Calculated properties

At the optB86b-vdW level, a slab cut parallel to the (111) plane of ordered W0.5Mo0.5 (about 7 Å thick, with tantalum in place of the outermost tungsten) shows a work function of 3.96 eV.

At the r2SCAN level, Cd3Se2Te (Imm2) shows an enthalpy of formation of -0.69 eV per atom.

At the HISS level, a (11-20) slab of CsIF6 (R-3) (8.1 Å thick layer) shows a calculated energy gap of 6.27 eV.

At the r2SCAN level, Mg incorporated on the In sublattice (site 2 of 2) in In3Te4 (R-3m) (sublattice concentration 1/12) (remark: doubtful) shows a mean density of states in a window of roughly ±0.4 eV centred on E_F of 0.203 states/eV per atom.